At the rev-vdW-DF2 level, the band of the Si-O stretch of O bonded to Hf and Si (one mode per cell) at the reacting site after the step Hf-O-H* + InMe3 → Hf-O-InMe2* + CH4 (earlier: HfCl4 binds at O-H and loses Cl as HCl, then H2O replaces the grafted group's Cl with OH, releasing HCl (three times)) on hydroxylated α-cristobalite SiO2(101) (single silanols, 4.9 OH/nm²) (1.6 nm² cell) (remark: such values missed their lab check in r2SCAN+rVV10; the product may have lower forms) shows a ν̃_harm of 1005 cm⁻¹.